First-principles data

crystal  space group  case  theory  remark  result
SrNb4O6  P4/mmm  interstitial F  r²SCAN  with the framework broken  F–host binding energy for a single guest atom 3.54 eV
C₃La₂N₆  C2/m  -  r²SCAN  -  calculated E_g^dir 3.06 eV
O₇Ra₃Sn₂  I4/mmm  -  r²SCAN  -  bulk modulus B_0 114 GPa
NiPd  R-3m  -  r²SCAN  -  formation energy from the elements 0.0 eV atom⁻¹
thorium nitride fluoride (ThNF)  R-3m  (0001)-oriented surface  r²SCAN  -  surface formation energy 0.4 J/m2
Ca₉NaO₅₀Si₁₀TaTi₉  P1  V_{O}×  r2SCAN+U  -  vacancy-induced change in total magnetic moment 0.00 μB
Fe₃Mo₆N₂Ni  P2₁  (100)-oriented surface  r²SCAN  -  vacuum work function 4.3 eV
rubidium peroxide (Rb₂O₂)  Immm  ISPIN = 1  r2SCAN+U  -  atomic volume 22 Å^3/atom
Pb4SnTeS4  R3m  -  HSE06 with spin-orbit coupling where it matters, at 300 K  -  valence-band DOS effective mass m_d* from HSE06 0.13 m0
Zr35Ti36RhAl36  R-3m  -  r²SCAN  -  theoretical density 5.00 g/cm^3; energy relative to competing phases 53 meV per atom; E_coh per atom 5.02 eV atom⁻¹; density of states at the Fermi level 0.90 per eV per atom
CdO₅Zn₄  I-4m2  -  the study of doping limits (r2SCAN, against HSE06's band edges)  -  n-type pinning energy below the CBM -1.69 eV; p-type Fermi level limit above E_v 0.12 eV
C₂HfZr₂  Fddd  (012)-oriented surface  r²SCAN  -  vacuum work function 3.1 eV
Ba₂MgP₂  Cmc2₁  -  r2SCAN+rVV10  -  bulk modulus B_0 42 GPa
IrMg₂  I4/mmm  -  r²SCAN  -  rigidity modulus 55 GPa; elastic modulus (E) 136 GPa
CdS₃Zn₂  Cc  -  r²SCAN  no self-trapped carrier was found  self-trapping energy for holes 0.00 eV
BiOS  I4/mmm  V_{S}×, S-rich limit  r2SCAN+D4  -  E_f 0.6 eV